Calculations on an isolated Ir atom adsorbed on the basal plane of single-layer 1T-HfSe2 with HSE06+D3(BJ)//r²SCAN+rVV10 (remark: the same calculation in r2SCAN+rVV10 missed its lab check on metal adatoms) yield an atomic adsorption energy with respect to the isolated atom (negative means binding) of -4.782 eV. Calculations on an O atom (bonded to 2 In and 2 Zn; 2.23 Å from the defect) at an O vacancy (charge +2; the missing O was bonded to 5 Zn; nearest metals Zn at 2.0 Å, Zn at 2.1 Å, Zn at 2.1 Å, Zn at 2.5 Å and Zn at 2.5 Å) in amorphous In-Zn oxide (In:Zn = 1:2) with r2SCAN (remark: not checked against measurements; a learned potential made the glass; includes a lasting rearrangement of the glass; without the cell's charged background, about 0.2 eV higher per unit of positive charge; with the core hole its sign may differ) yield an initial-state O 1s core-level binding energy shift relative to the O average in the defect-free film of 0.14 eV and an O 1s binding energy shift in the initial-state approximation, relative to the same atom without the defect of 0.26 eV. With DD-r²SCAN, we obtain for Al on Y's site next to F on O's site in cubic Y2O3 in Ia-3 (in its lowest form at each charge) (remark: not checked against measurements) a trap level E_t − E_v (0/+) of 5.74 eV, a linear pressure coefficient of ε(+1/0) − E_VBM of 16 meV/GPa and a pressure coefficient of E_C − ε(+1/0) of 13 meV/GPa. With HSE06, we obtain for the F_N-Al_Ga complex in GaN (gallium nitride) (Q = +1, S = 1/2, point group ~Cs) (remark: this charge is never the stable one) a sum of Al atomic spin populations of 0.01 electrons, a sum of F atomic spin populations of 0.13 electrons, a sum of Ga atomic spin populations of 0.52 electrons and a sum of N atomic spin populations of 0.34 electrons. Calculations on W-site Zr in amorphous W64B20N16 (mean of the per-site values) with PBEsol on r²SCAN geometries (remark: not checked against measurements; a learned potential made the glass; other atoms move most in some hops; some hops end in hardly any well; some hops differ from the host atom's; sites were chosen for an easy hop of the host's atom) yield a vacancy-hop activation energy relative to W self-diffusion (migration barrier difference minus binding energy) of -1.01 eV. Calculations on the reaction Pt(Cp)* + O* → Pt(cyclo[CCHCHCHCH])* + OH* on Pt(111) with r²SCAN+rVV10//rev-vdW-DF2 (remark: this method puts whole depositions too far uphill; an adsorbate's ring lies on the surface, and has nearly left its metal) yield a reaction energy relative to isolated adsorbed species, without coadsorbate interactions of 0.10 eV. Calculations on the etch reaction ScF3(s) + Htfac(g) → ScF2(tfac)(g) + HF(g) (tfac = trifluoroacetylacetonate) of bulk ScF3 crystal in Pm-3m with ωB97M-V//r²SCAN+rVV10 (remark: only r2SCAN+rVV10 has a lab check's verdict) yield an overall reaction energy, normalised to the number of atoms removed of 2.91 eV. Calculations on an O atom (of a hydroxyl; neighbours Ga at 1.88 Å (which has 4 O), Zn at 2.00 Å (5 O); H at 0.966 Å; 0.97 Å from the defect) at interstitial H (charge +1; as a hydroxyl; nearest metals Ga at 2.4 Å, Zn at 2.4 Å, Ga at 3.0 Å, Zn at 3.1 Å and Zn at 3.5 Å) in amorphous gallium zinc oxide with an atomic Ga:Zn ratio of 1:1 with HSE06 ΔSCF on r²SCAN geometries (remark: a learned potential made the glass; without the cell's charged background, about 0.2 eV higher per unit of positive charge) yield an O 1s XPS binding energy shift vs. the mean over O atoms in the defect-free film of 2.01 eV. Calculations on the Y_Zr-Al_Zr complex in ordered Hf0.5Zr0.5O2 in #7 (polar orthorhombic phase, Hf and Zr in alternate (001) planes, charge -1, spin 1/2, about C1 symmetry, nucleus: O with 1 Hf at 2.05 Å, 1 Zr at 2.12 Å and 1 Y at 2.14 Å, 2.93 Å from the atom with the most spin) with PBEsol on HSE06 geometries (remark: this charge is never the stable one) yield an a_iso(¹⁷O) of -2.93 MHz, an anisotropic ¹⁷O hyperfine coupling constant b (A∥ = a + 2b) of -5.83 MHz, a nuclear quadrupole coupling constant of ¹⁷O of 1.49 MHz and a site spin magnetisation (Voronoi-cell integration) of 0.036 electrons. Calculations on a surface Si atom (bonded to 4 N, and to O of the adsorbate; 1.5 Å below the adsorbate-free surface's top heavy atom) beside reacted acetic acid (split into C2H3O2 (on Si) and H (on N)) on a-Si3N4 with 4.3 F/nm² and 4.3 NH/nm² (adsorbed at a surface density of 0.86 × 10¹⁴ per cm²) with r²SCAN ΔSCF on r²SCAN+rVV10 geometries (remark: its lab check passed, but had no case like this; one small patch, and a learned potential made the glass; the surface is metastable, as it has a lower form; other products may be lower) yield a Si 2p3/2 BE (vs. E_vac of the adsorbate-free surface, one-point calibration to experiment) of 107.40 eV, a Si 2p3/2 core-level shift with respect to the substrate line of 0.39 eV, an initial-state part of BE(Si 2p3/2) − BE(substrate Si 2p3/2) of 0.33 eV and a Si 2p3/2 core-level shift from the substrate line (final-state part only) of 0.06 eV. Calculations on CH3CH(CH3)N* → CH3C(CH3)N* + H*, Al/Cu-terminated θ-CuAl2(101) with harmonic transition-state theory on optB88-vdW//rev-vdW-DF2 (remark: the same calculation in rev-vdW-DF2 missed its lab check on barriers) yield a log₁₀ of the forward rate constant k_f (s⁻¹) at 200 °C of -0.1, a log₁₀ of the forward rate constant k_f (s⁻¹) at 300 °C of 2.2, a log₁₀ of the forward rate constant k_f (s⁻¹) at 400 °C of 3.8 and a log10(k_rev/s⁻¹) at 300 °C, per site at unit coverages of 4.8. With r²SCAN on r²SCAN+rVV10 geometries, we obtain for a C atom (bonded to 3 H and N; one of 8 alike) of intact adsorbed Zr(NMe2)4 on clean Ge(100)-p(2×2) with buckled dimers (adsorbed at a surface density of 0.78 × 10¹⁴ per cm²) a Bader effective charge of carbon in the ground state of 0.29 e, a C Bader charge (core-hole state, incl. hole charge) of -0.80 e, a screening electrons gained by the adsorbate with the core hole (Bader count, which overstates charge transfer) of 0.20 and a range of initial-state C 1s core-level shifts among like atoms (max − min) of 0.20 eV. With HSE06, we obtain for hydrogen interstitial (H_i) in low-density amorphous InGaZnO4, density 5.24 g/cc (N = 4 sites, environment 1 In + 1 Zn, mean) (remark: a learned potential made the glass; not checked against measurements; in r2SCAN it would probably ionise first at some sites) a lowest saddle-point energy relative to the initial site for one H hop between metals, q = -1 of 0.51 eV. Calculations on Gd-substituted m-phase ZrO2 (P21/c) with a Gd cation fraction of 12.5% and a compensating O-vacancy fraction of 3.12% (on a (001) polar-phase template at +2% epitaxial strain, in its own energetically favored orientation, one Zr28Gd4O62 quasirandom configuration) with LDA (remark: not checked against measurements) yield a mean static dielectric constant at fixed strain of 19.3, an out-of-plane static dielectric constant at constant strain, long and twofold axes lying in the film plane of 21.4, a mean electronic dielectric constant of 5.12, a smallest principal static relative permittivity, strain-clamped of 16.8, an intermediate principal value of the clamped static dielectric tensor of 19.6 and a largest principal low-frequency dielectric constant, clamped (fixed strain) of 21.5. With rev-vdW-DF2, we obtain for a bilayer of α-In2Se3-type In2Te3 (fourfold side up) on α-In2Se3-type In2Te3 (fourfold side down) in AbBcA BcAaB stacking (site letters run upward through the stack, cations lowercase and anions uppercase) (remark: not checked against measurements; a layer's own planes slip at some shifts, so it may keep its form only by symmetry) a valence band maximum with respect to the top-surface vacuum level of -4.720 eV and a CB edge position vs. top vacuum level of -4.411 eV. With r²SCAN+rVV10, we obtain for La/Mo co-substituted Pca2₁ Hf0.5Zr0.5O2 (La on 12.5% of cation sites, Mo on 6.25% of cation sites) (zero pressure, one Hf13Zr13La4Mo2O64 SQS) (remark: not checked against measurements; uncertain, as one strain is very soft) a bulk modulus (Voigt–Reuss–Hill average) of 174 GPa and a shear modulus G (VRH) of 81 GPa. Calculations on a surface Si atom (bonded to 4 Ni and Si, and to F of the adsorbate; 0.1 Å above the adsorbate-free surface's top heavy atom; one of 2 alike) beside reacted SF4 (split into F2S (on Ni) and 2 × F (on Si)) on bare NiSi(010), in the setting Pnma, whose b is the shortest axis (coverage 0.89 per nm²) with r²SCAN ΔSCF on r²SCAN+rVV10 geometries (remark: its lab check passed, but had no case like this; the thin slab distorts; the surface is metastable, as it has a lower form; other products may be lower) yield a Si 2p3/2 BE (vs. E_F, one-point calibration to experiment) of 100.07 eV, a Si 2p3/2 core-level shift with respect to the substrate line of 0.50 eV, an initial-state part of BE(Si 2p3/2) − BE(substrate Si 2p3/2) of 0.21 eV and a Si 2p3/2 core-level shift from the substrate line (final-state part only) of 0.29 eV. With rev-vdW-DF2, we obtain for the reaction Si2H6* → 2 SiH3* on Si-terminated PtSi(011) (axes b < a < c) precovered with 3.8 CH2CHCH2 per nm² (slab area 1.58 × 10⁻¹⁴ cm² per cell) (remark: the barrier may be too high, as the path starts above the reactants' lowest state) a Si–Si distance at the transition state (breaking bond) of 2.54 Å, a TS imaginary mode frequency with a frozen slab (absolute value) of 212 cm^-1, a total net Bader charge of the adsorbed species in the TS geometry of -0.01 e and an E_ZPE(TS) − E_ZPE(IS) of -0.02 eV. Calculations on an O atom (bonded to 3 Ga at 1.85 to 2.05 Å) in amorphous indium gallium oxide with an atomic In:Ga ratio of 1:1 (non-defective cell, melt-quench realization 7) with LAK on r²SCAN geometries (remark: such values missed their lab check; a learned potential made the glass) yield a ¹⁷O QCC (C_Q) of 4.87 MHz. Calculations on Pb on Ge's site in alpha-GeSe in Pnma with HSE06 yield a Pb–Se nearest-neighbour bond length for charge 0 of 2.83 Å and a magnitude of the Pb displacement from its lattice site for defect charge 0 of 0.30 Å. With HSE06, we obtain for the Mg_Ga-Mg_Ga complex in GaP (gallium phosphide) (charge -1, spin 1/2, about C2v symmetry, nucleus: P with 2 Ga at 2.30 to 2.31 Å and 2 Mg at 2.49 to 2.50 Å, with the most spin) (remark: probably depends on the cell's size; the isotropic part lacks core polarization) an A_iso(³¹P) of 55.6 MHz and a dipolar ³¹P hyperfine coupling T (A∥ = A_iso + 2T) of 127 MHz. Calculations on the reactant complex of the gas-phase ligand exchange IrH2F4 + SiH4 → IrH3F3 + SiH3F (doublet) with ωB97X-D3(BJ) (remark: a species has a lower, rearranged form) yield an entropy relative to the separated reactants at 298 K and 1 bar of -134.1 J/(mol K). Calculations on a C atom (in C5HCuF6O2; bonded to O and 2 C; one of 2 alike) of the adsorbed product of the step Si-H* + Cu(hfac)2 → Si-Cu(hfac)* + Hhfac on silicon (100) surface in the 2×1 reconstruction with one hydrogen atom bonded to each dimer atom (adsorbed at a surface density of 0.85 × 10¹⁴ per cm²) with r²SCAN ΔSCF on r²SCAN+rVV10 geometries (remark: not checked against measurements; the product may have lower forms) yield a ΔBE_initial(C 1s) vs. C bonded to 4 H in CH4(g) of 3.68 eV. Calculations on S on O's site next to Zr on Si's site in α-quartz SiO2 in P3221 (net spin 0 μB at charge +2 and 1 μB at charge +1, in a metastable form at charge +1) with r2SCAN (remark: it has rearranged away from the named sites; the carrier changes its orbital on the way; one vibration describes it poorly; from an extrapolated curve; such barriers missed their lab check, and real ones can be far lower) yield a Marcus barrier for electron capture in charge state +2 of 0.89 eV and an activation barrier for capture of a hole at charge +1, Marcus model of 0.47 eV.